substrate-free film of 6 cation layers cut parallel to (001) from crystalline TiO₂ of the α-PbO₂ structure type (Pbcn), orientation referred to a 4.5 Å × 5.5 Å × 4.9 Å cell, 2×1 periodic cell, after adsorption of 5 H₂O per 50 Å² on each face; r2SCAN+rVV10 (remark: not checked against measurements); average bond length d_avg of surface O coordinated to 2 metal atoms 1.85 Å; average q_Bader of surface O bound to 2 cations -1.11 e; average bond length d_avg of surface O coordinated to 3 metal atoms 1.98 Å; average q_Bader of surface O bound to 3 cations -1.19 e; ⟨dM–OH⟩ for 1-coordinate surface OH 1.96 Å; mean net Bader charge of OH attached to 1 cation at the surface -0.62 e
unsupported (011) nanosheet comprising 8 cationic layers of orthorhombic Pca21-ZrO₂, P ∥ c, 1 × (O → NH) per face, 38 Å² cell; r2SCAN+rVV10 (remark: not checked against measurements; it may have no barrier to the lower form; only metastable); ⟨M–O⟩ bond length of 2-coordinated O at the negative polar (P⁻) termination 2.05 Å; average partial charge (Bader) of O with cation coordination number 2 at the negative polar surface -1.31 e; ⟨M–O⟩ bond length of 3-coordinated O at the negative polar (P⁻) termination 2.13 Å; average partial charge (Bader) of O with cation coordination number 3 at the negative polar surface -1.32 e; mean distance from OH to its 2 neighboring cations at the surface with negative polarization charge 2.24 Å; mean atoms-in-molecules (AIM) charge of OH shared by 2 cations on the negatively poled face -0.72 e